When the V$_{Si}$-S$_{Si}$ complex in Si (charge +1, spin 1/2, about Cs symmetry, nucleus: Si with 3 Si at 2.36 to 2.48 Å, 3.66 Å from the atom with the most spin, mean of 2 alike) is calculated with hybrid DFT (HSE06) (remark: the isotropic part lacks core polarization), the weakest principal silicon-29 hyperfine coupling is -34.6 MHz, the middle principal silicon-29 HFC value by magnitude is -36.3 MHz and the ²⁹Si HF tensor principal value A$_{ii}$ (largest in magnitude) is -42.6 MHz.

We ran hybrid DFT (HSE06) on Ta$_{i}$ in beta-N$_4$Si$_3$ (P6$_3$/m) (charge 0, spin 1/2, about S6 symmetry, nucleus: Si with 4 N at 1.74 to 1.76 Å, 2.76 Å from the atom with the most spin, mean of 6 alike) (remark: the isotropic part lacks core polarization) and found that its weakest principal silicon-29 hyperfine coupling is 2.63 MHz, its middle principal silicon-29 HFC value by magnitude is 3.62 MHz and its ²⁹Si HF tensor principal value A$_{ii}$ (largest in magnitude) is 4.64 MHz.